Computed values

With r2SCAN+rVV10, we obtain for CrB-type GaSc (non-spin-polarized) a density of 4.83 g/cm³, a cohesive energy of 4.31 eV/atom and a states at Fermi level of 0.808 per eV per atom.
Experiment gives ZrFe2 (C15 Laves, Fd-3m) a density of 7614 kg/m³ (polycrystal, X-ray density). Calculations on C36 ZrFe2 in P63/mmc with r²SCAN yield a density of 7.50 g/cm³, an energy above competing phases of -79 meV/atom, a cohesive energy of 5.20 eV/atom and a states at Fermi level of 0.61 per eV per atom.